heavily doped GaAs (F-43m) with 1.56% substitution of Ga by Y ([Y] = 3.4×10²⁰ cm⁻³), periodic array of neutral dopants, at the undoped r2SCAN lattice, no spin-orbit coupling by r2SCAN (remark: not checked against measurements) => mean energy of the Y d level in the conduction band (above the valence band edge) 2.22 eV, bottom of the Y d level in the conduction band (above the valence band edge) 2.09 eV, top of the Y d level in the conduction band (above the valence band edge) 2.38 eV, filling of the Y d level in the conduction band 0.0 %, share on Y of the Y d level in the conduction band 33 %